DFT (r2SCAN) predicts that hydrogen-doped SnO₂ (space group P42/mnm) with 3.12% of the oxygen substituted (1.7×10²¹ dopant atoms/cm³) (periodic charge-neutral doping, pristine r2SCAN lattice constants) (remark: the same calculation in HSE06 missed its lab check) has a spin-orbit correction to the optical effective mass m*_opt in a rigid-band model of the pristine host at equal electron density of 0.0 %.

DFT (r2SCAN) predicts that heavily thallium-doped SiGe (F-43m, 1.5×10²¹ dopant atoms/cm³ on 6.25% of the germanium sites) (ordered alloy host at its undoped r2SCAN lattice constants, with a periodic neutral impurity array) (remark: the same calculation in HSE06 missed its lab check) has a spin-orbit correction to the optical mass of the rigid-band host at equal hole concentration of 5 %.

DFT (r2SCAN) gives 4H-SiC (P63mc) with a substitutional Sb concentration of 3.0×10²¹/cm³ (6.25% of Si lattice sites) (periodic array of neutral dopants, site beside 4 C (quasi-cubic), at the undoped r2SCAN lattice, site symmetry 3m) (remark: the same calculation in HSE06 missed its lab check; another form is close in energy, and other methods may prefer it) a spin-orbit correction to the optical effective mass m*_opt in a rigid-band model of the pristine host at equal electron density of 0.0 %.

DFT (r2SCAN) predicts that Cd-doped GaAs (F-43m, 8.1×10²⁰ cm⁻³, 3.7% of Ga sites substituted) (periodic charge-neutral doping, pristine r2SCAN lattice constants) (remark: the same calculation in HSE06 missed its lab check) has a spin-orbit correction to the optical mass of the rigid-band host at equal hole concentration of 23 %.

DFT (r2SCAN) gives Si3Ge (P-4m2) with Al on 2.08% of the Si sites (7.5×10²⁰ cm⁻³) (ordered alloy, periodic array of neutral dopants, site beside 2 Si and 2 Ge, at the undoped r2SCAN lattice, site symmetry mm2) (remark: the same calculation in HSE06 missed its lab check; another form is close in energy, and other methods may prefer it) a spin-orbit correction to the optical mass of the rigid-band host at equal hole concentration of 5 %.

r2SCAN on r2SCAN+rVV10 geometries gives Mo-site-doped 2H-MoSe₂ (P63/mmc) with an atomic ratio V/(Mo + V) of 3.12% (5.0×10²⁰ cm⁻³) (layered bulk crystal, periodically repeated neutral dopants, lattice parameters fixed at the undoped r2SCAN+rVV10 values) (remark: the same calculation in HSE06 missed its lab check) a spin-orbit correction to the optical mass of the rigid-band host at equal hole concentration of 0.0 %.

DFT (r2SCAN) gives heavily gallium-doped 3C-SiC (F-43m) with 1.56% silicon-site substitution (7.6×10²⁰ cm⁻³) (periodic charge-neutral doping, pristine r2SCAN lattice constants) (remark: the same calculation in HSE06 missed its lab check) a spin-orbit correction to the optical mass of the rigid-band host at equal hole concentration of 1 %.

DFT (r2SCAN) gives SnO2 (P42/mnm) with F on 2.08% of the O sites (1.1×10²¹ cm⁻³) (periodic array of neutral dopants, at the undoped r2SCAN lattice) (remark: the same calculation in HSE06 missed its lab check) a spin-orbit correction to the optical effective mass m*_opt in a rigid-band model of the pristine host at equal electron density of 0.0 %.

DFT (r2SCAN) gives ZnO (P63mc) with Lu on 2.78% of the Zn sites (1.2×10²¹ cm⁻³) (periodic array of neutral dopants, at the undoped r2SCAN lattice) (remark: the same calculation in HSE06 missed its lab check) a spin-orbit correction to the optical effective mass m*_opt in a rigid-band model of the pristine host at equal electron density of 0.0 %.

r2SCAN on r2SCAN+rVV10 geometries gives W-site-doped 2H-WS₂ (P63/mmc) with an atomic ratio Nb/(W + Nb) of 3.12% (5.7×10²⁰ cm⁻³) (layered bulk crystal, periodically repeated neutral dopants, lattice parameters fixed at the undoped r2SCAN+rVV10 values) (remark: the same calculation in HSE06 missed its lab check) a spin-orbit correction to the optical mass of the rigid-band host at equal hole concentration of 1 %.

r2SCAN on r2SCAN+rVV10 geometries gives W-site-doped 2H-WS₂ (P63/mmc) with an atomic ratio Nb/(W + Nb) of 4.17% (7.7×10²⁰ cm⁻³) (layered bulk crystal, periodically repeated neutral dopants, lattice parameters fixed at the undoped r2SCAN+rVV10 values) (remark: the same calculation in HSE06 missed its lab check) a spin-orbit correction to the optical mass of the rigid-band host at equal hole concentration of 0.0 %.

DFT (r2SCAN) gives Ge (Fd-3m) doped with 0.463 at.% substitutional B (2.0×10²⁰ cm⁻³) (periodic array of neutral dopants, at the undoped r2SCAN lattice, conduction band edge taken at L) (remark: the same calculation in HSE06 missed its lab check) a spin-orbit correction to the optical mass of the rigid-band host at equal hole concentration of 19 %.

DFT (r2SCAN) gives As-substituted 4H-SiC (P63mc, dopant concentration 7.6×10²⁰ cm⁻³, 1.56% of Si positions) (periodic array of neutral dopants, site beside 4 C (quasi-cubic), at the undoped r2SCAN lattice, site symmetry 3m) (remark: the same calculation in HSE06 missed its lab check; another form is close in energy, and other methods may prefer it) a spin-orbit correction to the optical effective mass m*_opt in a rigid-band model of the pristine host at equal electron density of 0.0 %.

DFT (r2SCAN) gives bulk ZnO (P63mc) in which yttrium occupies 2.78% of the zinc positions (impurity density 1.2×10²¹ cm⁻³) (periodic charge-neutral doping, pristine r2SCAN lattice constants) (remark: the same calculation in HSE06 missed its lab check) a spin-orbit correction to the optical effective mass m*_opt in a rigid-band model of the pristine host at equal electron density of 0.0 %.

DFT (r2SCAN) gives Ge-doped GaAs (F-43m, 6.9×10²⁰ cm⁻³, 3.12% of As sites substituted) (periodic charge-neutral doping, pristine r2SCAN lattice constants) (remark: the same calculation in HSE06 missed its lab check) a spin-orbit correction to the optical mass of the rigid-band host at equal hole concentration of 23 %.

DFT (r2SCAN) gives C-doped GaAs (F-43m, 6.9×10²⁰ cm⁻³, 3.12% of As sites substituted) (periodic charge-neutral doping, pristine r2SCAN lattice constants) (remark: the same calculation in HSE06 missed its lab check) a spin-orbit correction to the optical mass of the rigid-band host at equal hole concentration of 23 %.

DFT (r2SCAN) gives heavily bismuth-doped SiGe (F-43m, 1.5×10²¹ dopant atoms/cm³ on 6.25% of the silicon sites) (ordered alloy host at its undoped r2SCAN lattice constants, with a periodic neutral impurity array) (remark: the same calculation in HSE06 missed its lab check) a spin-orbit correction to the optical effective mass m*_opt in a rigid-band model of the pristine host at equal electron density of 0.0 %.

DFT (r2SCAN) gives P-doped SiGe (F-43m, 3.7×10²⁰ cm⁻³, 1.56% of Si sites substituted) (ordered alloy host at its undoped r2SCAN lattice constants, with a periodic neutral impurity array) (remark: the same calculation in HSE06 missed its lab check) a spin-orbit correction to the optical effective mass m*_opt in a rigid-band model of the pristine host at equal electron density of 0.0 %.

DFT (r2SCAN) gives 3C-SiC (F-43m) with P on 3.12% of the C sites (1.5×10²¹ cm⁻³) (periodic array of neutral dopants, at the undoped r2SCAN lattice) (remark: the same calculation in HSE06 missed its lab check) a spin-orbit correction to the optical effective mass m*_opt in a rigid-band model of the pristine host at equal electron density of 0.0 %.

DFT (r2SCAN) predicts that 3C-SiC (F-43m) with B on 3.12% of the Si sites (1.5×10²¹ cm⁻³) (periodic array of neutral dopants, at the undoped r2SCAN lattice) (remark: the same calculation in HSE06 missed its lab check) has a spin-orbit correction to the optical mass of the rigid-band host at equal hole concentration of 0.0 %.

DFT (r2SCAN) predicts that 4H-SiC (P63mc) with a substitutional Al concentration of 3.0×10²¹/cm³ (6.25% of Si lattice sites) (periodic array of neutral dopants, site beside 4 C (hexagonal), at the undoped r2SCAN lattice, site symmetry 3m) (remark: the same calculation in HSE06 missed its lab check; another form is close in energy, and other methods may prefer it) has a spin-orbit correction to the optical mass of the rigid-band host at equal hole concentration of 0.0 %.

r2SCAN on r2SCAN+rVV10 geometries gives 2H-MoSe2 (P63/mmc) with V on 2% of the Mo sites (3.2×10²⁰ cm⁻³) (bulk layered crystal, periodic array of neutral dopants, at the undoped r2SCAN+rVV10 lattice) (remark: the same calculation in HSE06 missed its lab check) a spin-orbit correction to the optical mass of the rigid-band host at equal hole concentration of -1 %.

DFT (r2SCAN) predicts that heavily boron-doped 3C-SiC (F-43m) with 0.926% silicon-site substitution (4.5×10²⁰ cm⁻³) (periodic charge-neutral doping, pristine r2SCAN lattice constants) (remark: the same calculation in HSE06 missed its lab check) has a spin-orbit correction to the optical mass of the rigid-band host at equal hole concentration of 2 %.

DFT (r2SCAN) gives Ge:As (Fd-3m, 3.12 at.% substitutional, N_As = 1.4×10²¹ cm⁻³) (periodic array of neutral dopants, at the undoped r2SCAN lattice, conduction band edge taken at L) (remark: the same calculation in HSE06 missed its lab check) a spin-orbit correction to the optical effective mass m*_opt in a rigid-band model of the pristine host at equal electron density of 0.0 %.